First-principles data

HfZrO4 (space group Cmmm), Ta on Hf's site by r2SCAN with HSE06 band edges (remark: such peaks were too low in GaN; this method missed its lab check on levels) -> emission peak if radiative (hole capture at charge 0) 3.36 eV